1. orthorhombic TiV3Ru2Si4 (Amm2): PET-OMat-S (machine-learned potential) bulk modulus 176 GPa
2. monoclinic CoMn2S4 (C2/m): DFT-PBEsol (remark: not the ground state) bulk modulus 118 GPa
3. tetragonal CaLa4N4 (I4/m): DFT-PBEsol bulk modulus 76 GPa
4. HfZrMoZn (P4mm): MACE-MPA-0 (machine-learned potential) bulk modulus 117 GPa
5. monoclinic MgYAg6 (C2/m): PET-MAD-S 1.6 (machine-learned potential) bulk modulus 77 GPa
6. KTl2TaSe4 (I-42m): MACE-MPA-0 (machine-learned potential) bulk modulus 19 GPa
7. Mg2Sc3Pd4 (P-3m1): DFT-PBEsol bulk modulus 95 GPa
8. orthorhombic Fe13Ga3 (Amm2): PET-OMat-S (machine-learned potential) bulk modulus 125 GPa
9. monoclinic Ca2La2Pd2CuAg (Cm): hybrid DFT (HSE06) bulk modulus 49 GPa
10. hexagonal ZnMoN2 (P6_3/mmc): DFT-PBEsol bulk modulus 276 GPa
11. tetragonal Y8InSe4 (I4/m): DFT-PBEsol bulk modulus 65 GPa
12. tetragonal ordered RuPdSb0.5As0.5 (P-4m2): DFT (r2SCAN) bulk modulus 174 GPa
13. Sc3RhAl3Si2 (P-62m): SevenNet-l3i5 (machine-learned potential) bulk modulus 111 GPa
14. trigonal ordered Ga0.5Al0.5P0.75Sb0.25 (P3m1): SOGGA bulk modulus 75 GPa
15. orthorhombic Ir5Pt (Cmmm): MACE-MPA-0 (machine-learned potential) bulk modulus 396 GPa
16. tetragonal Ta2RuPt (I4/mmm): DFT-PBEsol bulk modulus 272 GPa
17. monoclinic LaBS3 (P2_1/m): SevenNet-0 (machine-learned potential) bulk modulus 37 GPa
18. orthorhombic ScFe2GeC (Cmcm): DFT-PBEsol (remark: doubtful: it relaxed to a cell whose proportions differ from the given one's by over 8%) bulk modulus 185 GPa
19. tetragonal IrGaO4 (I4_1md): MACE-MPA-0 (machine-learned potential) bulk modulus 189 GPa
20. tetragonal ZrTaRu (I4mm): MACE-MPA-0 (machine-learned potential) bulk modulus 190 GPa
21. orthorhombic RhGeO4 (Cmmm): DFT-PBEsol bulk modulus 247 GPa
22. rhombohedral RaWF6 (R-3m): DFT-PBEsol (remark: doubtful: it relaxed to a cell whose proportions differ from the given one's by over 8%) bulk modulus 51 GPa
23. tetragonal La2Os4GaCu3C2 (I4mm): PET-MAD-S 1.6 (machine-learned potential) bulk modulus 149 GPa
24. rhombohedral Ag3Cu2 (R-3m): EAM (force field) bulk modulus 112 GPa